Formula, System, Theory, Remark, Film in-plane strain set through the basal cell parameter (positive in tension) [%], Strain applied to the film plane via the c lattice parameter (tension positive) [%]
"Al-substituted rutile TiO2 (8-f.u. supercell, 2 Al_Ti, 1 oxygen vacancy)", "lowest arrangement found, (101) film strained 50% of the way to the lattice of MoO2, space group P1", LDA, not checked against measurements; the film keeps a shear from its dopants' order, 3.45, -2.89
"Sc-substituted rutile TiO2 (8-f.u. supercell, 2 Sc_Ti, 1 oxygen vacancy)", "lowest-energy configuration found, (110) film epitaxially strained to SnO2, space group Cm", PBEsol, not checked against measurements; for one orientation of the dopants; the film keeps a shear from its dopants' order, 2.64, 5.53